Simulation summary

m-ZrO2 (001), film 7.8 angstroms in thickness; GGA-PBE (remark: doubtful: it includes the strain energy of another functional's geometry); surface energy γ: 1.13 J m⁻²; vs lab value: ZrO2 (monoclinic, P21/c): mean surface energy = 3.4 J/m² (surface enthalpy, anhydrous surface, averaged over facets, calorimetry on nanoparticles)
Cd2HgS2Te (space group P3m1), (11-20) surface, 6.4 Å film; r2SCAN meta-GGA; surface energy γ: 0.29 J m⁻²
Cl1 In1 (001) (space group Cmcm, no. 63), film 11.3 angstroms in thickness; GGA-PBEsol (remark: doubtful: it includes the strain energy of another functional's geometry); surface energy γ: 0.16 J m⁻²
Cd1 Hg1 S4 Zn2 (010) (space group Cm, no. 8), film 5.9 angstroms in thickness; GGA-PBE (remark: doubtful: it includes the strain energy of another functional's geometry); surface energy γ: 0.35 J m⁻²
Ag3 In1 (11-20) (space group P-6m2, no. 187), film 7.7 angstroms in thickness; revPBE; surface energy γ: 0.55 J m⁻²
C4 Nb1 W3 (100) (space group Imm2, no. 44), film 4.4 angstroms in thickness; GGA-PBE; surface energy γ: 3.39 J m⁻²
wolframite-type ScTaO4 (001) (space group P2/c, no. 13), film 10.3 angstroms in thickness; GGA-PBE; surface energy γ: 1.27 J m⁻²
MnAu2 (space group I4/mmm), (001) surface, 17.2 Å film; SevenNet-l3i5 (machine-learned potential); surface energy γ: 1.08 J m⁻²